Simulation summary

r2SCAN+rVV10//rev-vdW-DF2 predicts that the reaction CH2C(O)CHC(CH2)O* → CH2CCHC(CH2)O* + O* on Mo(111) (remark: not checked against measurements) has a reaction energy (each species adsorbed separately) of -0.90 eV.

HSE06-D3//r2SCAN+rVV10 predicts that ZnEt2 adsorbed on bare anatase TiO2(101) (coverage 0.52 per nm², intact) (remark: not checked against measurements) has an adsorption energy (negative if bound) of -1.09 eV.

r2SCAN+rVV10 gives the etch step (*O)SiF3 + CH3F(g) → *OCH3 + SiF4(g) (CH3F breaking the last Si-O back bond; once the site has reacted with 2 HF) on amorphous SiO2 with 4.1 OH per nm² (at the Si that starts bonded to F at 1.56, F at 1.57, F at 1.57 and O at 1.60 Å, whose 1.60 Å bond breaks, 1.45 nm² cell) (remark: one patch of a glass that a learned potential made; one site of one small amorphous model; the surface is metastable, as it has a lower form) a highest occupied level of the slab (after the step, with any gaseous product gone, relative to vacuum) of -7.67 eV, a lowest unoccupied level of the slab (after the step, with any gaseous product gone, relative to vacuum) of -1.47 eV and a change in the cell's outward dipole (after the step, with any gaseous product gone, from the surface before the step) of 0.25 e Å.

r²SCAN predicts that an O atom (bonded to 1 Ga and 3 Zn; 3.52 Å from the defect) at an O vacancy holding one H (charge -1; as H on metal; the missing O was bonded to 1 In and 2 Zn; nearest metals In at 1.7 Å, Zn at 1.8 Å, Zn at 1.9 Å, Zn at 2.5 Å and Zn at 3.2 Å) in amorphous InGaZnO4 of low density (5.24 g/cm³) (remark: such values missed their lab check; a learned potential made the glass; metals trap two of the electrons, and in HSE06 such forms are almost never as stable as charge +1) has a quadrupole coupling C_Q of ¹⁷O of -3.04 MHz and a field-gradient asymmetry η of 0.89.

DD-PBE0 predicts that O-vacancy defect in an a-Ga-Zn-O film composition of Ga:Zn = 1:2 (atomic) (structure 1, 156 atoms per cell, EF = EC, μ = ½E(O₂)) (remark: a learned potential made the glass; not checked against measurements) has a lowest formation energy plus long-range migration barrier (charge +2) of 5.57 eV.

PBEsol ΔSCF on r2SCAN+rVV10 geometries gives a surface Ir atom (bonded to 9 Ir, and to Cl and Mo of the adsorbate; 0.1 Å above the adsorbate-free surface's top heavy atom) beside intact adsorbed MoO2Cl2 on pristine Ir(111) (coverage = 0.98/nm2) (remark: its lab check passed, but had no case like this; partly dissociated, with a bond stretched by over 18%; at best metastable, as a reacted form is lower) a core-level Ir 4f7/2 binding energy (from the Fermi level, calibrated to one measured line) of 60.54 eV and a core-level Ir 4f7/2 binding-energy shift (relative to the substrate's own line) of -0.26 eV.

HSE gives Pt₅CdAs (P4/mmm, #123) (r2SCAN-optimized geometry) a mean Fermi velocity of 7.65 ×10⁵ m/s.

detailed balance with unit sticking on r2SCAN+rVV10//rev-vdW-DF2 gives SiH3F adsorbed on Si-terminated TaSi2(10-12) (remark: the same calculation in rev-vdW-DF2 missed its lab check on binding energies; some starts fell apart, so it may be short-lived) a log10 of the desorption rate constant in s⁻¹ (200 °C) of 5.4, a log10 of the desorption rate constant in s⁻¹ (300 °C) of 7.3 and a log10 of the desorption rate constant in s⁻¹ (400 °C) of 8.7.

ωB97M-V/SMD//B3LYP-D4 predicts that acid hydrolysis of the Si–N bond in the SiCN cluster model Si(CH₃)₃-NHSiH₃ by aqueous H₃O⁺ (with 3 extra explicit water molecules and 1 M etchant, via an associative route) (remark: this method missed its lab check; ωB97M-V's Si-N barriers are far below those from measured etch rates) has a Gibbs energy barrier at 25 °C (largest rise from the reactants or any minimum reached first) of 32.5 kJ/mol, a log10 of the Eyring rate per bond in s⁻¹ (25 °C, 1 mol/L of etchant) of 7.1 and a log10 of the second-order Eyring rate constant per bond in L mol⁻¹ s⁻¹ (25 °C, dilute limit) of 7.1.

HSE predicts that H in place of O in a stack of (001) monoclinic HfO₂ between (001) TaN electrodes (2.3 Å from the outermost atomic plane of the electrode at interface 1, coordinated by 2 Hf and 1 Ta, 7.5×10¹³ cm⁻²) (remark: one site in one model; the defect moves or rebonds away from this site) has a number of Bader electrons that the electrode gains from the defect of 0.76 and a Bader charge of the H atom of -0.60 e.

PW6B95-D3(BJ)//ωB97X-D3(BJ) predicts that the vapor-phase conversion of RhCl(CO)₂ and N₂O to RhOCl(CO)₂ and N₂ via oxygen transfer (remark: the same calculation in ωB97M-V missed its lab check on transition metals' reaction enthalpies) has a reaction enthalpy at 298 K of -41.1 kJ/mol.

rev-vdW-DF2 predicts that splitting of Al(CH₃)₃Cl* into Al(CH₃)₂Cl* and CH₃* on Al-terminated γ-TiAl(110) (remark: this method missed its lab check) has an activation barrier from the adsorbed reactant of 0.29 eV.

PBEsol + Boltzmann transport with a constant mean free path predicts that Sr₂N (R-3m, #166) (r2SCAN-optimized geometry) (remark: the same calculation in r2SCAN missed its lab check; without dispersion, so weakly bound layers or chains may lie too far apart; so anisotropic that a polycrystal's value can lie far from the mean) has an ordinary weak-field Hall coefficient at 295 K (negative if electron-like) (field along a) of -3.30 ×10⁻¹⁰ m³/C, an ordinary weak-field Hall coefficient at 295 K (negative if electron-like) (field along c) of -5.35 ×10⁻¹⁰ m³/C and an ordinary weak-field Hall coefficient at 295 K (negative if electron-like) (averaged over directions) of -3.99 ×10⁻¹⁰ m³/C.

GGA-PBEsol gives the band of the bend of OH bonded to three Al (the lower in wavenumber of 2 such; 7 modes per cell) on hydroxylated α-Al2O3(0001), with 5.1 terminal OH and 5.1 bridging OH per nm² (1.4 nm² cell) (remark: not checked against measurements; rough, from few k-points) an infrared intensity (per cell, summed over both in-plane directions) of 2400 km/mol.

r2SCAN molecular dynamics predicts that the recoil ejection of Al from the surface of bare AlN(10-10) (kick along the outward normal to the Al atom, which has 3 Al-N bonds to the surface and lies 0.21 Å below the highest atom, 0.93 nm² cell at 0 K, one trajectory after a recoil of 13.92 eV) has a gain in potential energy (at 5.49 fs) of 1.41 eV, a gain in potential energy (at 11.51 fs) of 4.14 eV, a gain in potential energy (at 17.22 fs) of 6.14 eV, a gain in potential energy (at 25.21 fs) of 7.86 eV, a gain in potential energy (at 34.24 fs) of 8.90 eV and a gain in potential energy (at 42.66 fs) of 9.90 eV.

r2SCAN+rVV10//rev-vdW-DF2 gives the reaction MoOBr3* → MoOBr2* + Br* on Si-terminated tetragonal MoSi2(112) (remark: the same calculation in rev-vdW-DF2 missed its lab check) an activation barrier from the adsorbed reactant of 0.34 eV.

GGA-PBEsol gives lanthanum-doped wurtzite Al₀.₈₃Sc₀.₁₇N (2.08% of cation sites) (fully relaxed, single Al₃₉Sc₈LaN₄₈ SQS) a static permittivity perpendicular to c (at fixed strain) of 9.62 and a static permittivity along c (at fixed strain) of 12.10.

ωB97M-V/SMD//B3LYP-D4 with no outer waters predicts that the aqueous equilibrium [Ni(H2O)6]²⁺ + C6H5O3⁻ ⇌ [Ni(C6H5O3)(H2O)4]⁺ + 2 H2O (ligand, in any protonation state: maltolate) (remark: this method missed its lab check; the method's mean absolute error on like measurements is 8.1 log units) has a log10 of the binding constant at 25 °C of 16.0 and a standard Gibbs energy of reaction at 25 °C of -91.1 kJ/mol.

ωB97M-V//ωB97X-D3(BJ) predicts that the gas-phase ion-pair formation e⁻ + Ti(OMe)3(SMe) → Ti(OMe)3⁺ + SMe⁻ + e⁻ (remark: not checked against measurements) has a thermochemical threshold energy at 0 K of 7.68 eV.

ωB97X-D3(BJ) gives the gas-phase reaction SiCl3(CH2CH2CH3) + Si(NH2)(OSiH3)3 → SiCl2(NH2)(CH2CH2CH3) + SiCl(OSiH3)3 (second reactant: a molecular model of an amino group on oxide; surface modeled: silicon oxynitride) a transition-state entropy at 298 K and 1 bar (relative to the separated reactants, singlet path, step 1 of 2) of -243.4 J/(mol K) and a zero-point contribution to the transition-state enthalpy (relative to the separated reactants, singlet path, step 1 of 2) of 13.9 kJ/mol.

r2SCAN on r2SCAN+rVV10 geometries predicts that a vacuum-separated Hf₀.₅Zr₀.₅O₂ (110) slab containing 8 cation planes and constructed from the non-centrosymmetric orthorhombic structure (space group Pca2_1) (alternating hafnium and zirconium planes, polar along c, strained -1.5% in both in-plane directions, both faces bare) (remark: not checked against measurements) has a surface energy (mean of both faces, relative to the equally strained crystal) of 1.80 J/m2, an energy relative to the bulk monoclinic (P21/c) phase without strain of 586.7 meV per cation, an energy of the equally strained crystal that it was cut from relative to the bulk monoclinic (P21/c) phase without strain of 83.9 meV per cation and a magnitude of the difference between its faces' vacuum levels of 0.00 eV.

r²SCAN gives an In atom (bonded to 5 O; 2.72 Å from the defect) at an O vacancy (charge +2; the missing O was bonded to 2 In and 2 Zn; nearest metals Zn at 2.0 Å, Zn at 2.4 Å, In at 2.4 Å, In at 2.7 Å and Zn at 3.0 Å) in amorphous multicomponent oxide with In, Ga and Zn cations in a mole ratio of 5:1:6 (remark: such values missed their lab check, which had only other elements; a learned potential made the glass) a quadrupole coupling C_Q of ¹¹⁵In of 331 MHz and a field-gradient asymmetry η of 0.89.

r2SCAN+rVV10 on rescaled rev-vdW-DF2 geometries gives Co/Si-terminated CoSi(100) with one Si atom 0.6 Å below the surface replaced by Sn (tin relaxes away from the ideal site) (remark: the same calculation in rev-vdW-DF2 missed its lab check on pure metals; the slab may have a lower magnetic state) a segregation energy (from the like site 4.4 Å deep, negative if this site is favored) of -1.66 eV.

PBEsol ΔSCF on r2SCAN+rVV10 geometries predicts that a C atom (in C5MoO5; bonded to O and Mo; C-O 1.14 Å, C-Mo 2.08 Å; one of 4 alike) of the adsorbed product of the step Mo(CO)6 → Mo(CO)5* + CO on OH-terminated m-HfO₂(-111) (terminal OH: 2.3 nm⁻², bridging OH: 2.3 nm⁻²) (coverage = 0.76/nm2) (remark: not checked against measurements; the product may have lower forms) has a core-level C 1s binding-energy shift (relative to C bonded to O and Mo in gaseous hexacarbonylmolybdenum) of -1.28 eV.

ωB97X-D3(BJ) gives gaseous RuH(CH2CHCH2)2(SiHCl2) a dipole moment of 4.88 D.

scalar-relativistic CCSD(T) gives an isolated pair of neutral Kr and Te atoms (lowest electronic state found, relative to the separate atoms) (remark: not checked against measurements) an interaction energy (0.4 Å apart) of 5238.8 eV, an interaction energy (0.45 Å apart) of 3709.4 eV, an interaction energy (0.5 Å apart) of 2717.0 eV, an interaction energy (0.6 Å apart) of 1570.6 eV, an interaction energy (0.7 Å apart) of 952.4 eV and an interaction energy (0.8 Å apart) of 580.6 eV.

PBE0-D3(BJ) predicts that the gas-phase reaction SbMe2(nPr) → SbMe2 + nPr has a Sb-C distance to the leaving ligand in the reactant of 2.166 Å, a total Wiberg-Mayer bond order to the leaving ligand of 0.93, a relaxed force constant of the bond that breaks of 201 N/m, a Bader charge on the leaving ligand in the reactant of -0.34 e and an electronic dissociation energy to unrelaxed fragments of 274 kJ/mol.

r²SCAN predicts that a Zn atom (bonded to 4 O; 3.78 Å from the defect) at interstitial H (charge +1; as a hydroxyl; nearest metals In at 2.6 Å, In at 2.6 Å, Zn at 2.7 Å, Zn at 2.8 Å and Zn at 3.0 Å) in amorphous ternary oxide containing indium and zinc in a mole ratio of 2 to 1 (remark: not checked against measurements; a learned potential made the glass; includes a lasting rearrangement of the glass; without the cell's charged background, about 0.2 eV higher per unit of positive charge; with the core hole its sign may differ) has an initial-state Zn 1s binding-energy shift (relative to its element's mean in the defect-free film) of -0.12 eV and an initial-state Zn 1s binding-energy shift (relative to the same atom without the defect) of -0.03 eV.

RPBE at r2SCAN's lattice gives a pair made of a silicon vacancy and an interstitial hydrogen atom in 4H-SiC (4H polytype, charge -1, C3v symmetry, local vibrational mode: the 3rd highest of 3, mostly of atoms other than the defect's H, in a phonon gap) (remark: its lab check passed, but had no case like this; the ground state's spin is unsure) a harmonic wavenumber of 650 cm-1.

DD-RSH-CAM predicts that a rhodium dopant on a gallium site in zinc blende GaAs has a distance from the Rh atom to its nearest neighbour, As (charge -2) of 2.37 Å and a displacement of the Rh atom from the lattice site (charge -2) of 0.24 Å.

binary-encounter-Bethe (BEB) theory on Hartree-Fock orbitals with an ωB97M-V threshold gives gaseous La(vinyl)Cl2 (name: dichloro(vinyl)lanthanum) (remark: not checked against measurements; Hartree-Fock's electronic state may differ from DFT's) a total electron-impact ionization cross section at 10 eV of 0.0673 Å², a total electron-impact ionization cross section at 12 eV of 0.575 Å², a total electron-impact ionization cross section at 15 eV of 3.10 Å², a total electron-impact ionization cross section at 20 eV of 6.92 Å², a total electron-impact ionization cross section at 30 eV of 11.7 Å² and a total electron-impact ionization cross section at 50 eV of 15.6 Å².

r²SCAN gives an O vacancy near the interface of amorphous HfO2 on amorphous Al2O3 (0.9 Å into the amorphous HfO2 from interface 1, total charge +2, reaction: H in the O vacancy + H on a nearby anion → the vacancy + H2) (remark: one path at one site in one model; may include a change elsewhere in the stack; the products have a lower arrangement; not checked against measurements) a reverse barrier of 0.43 eV and a reaction energy (final less initial state) of 0.67 eV.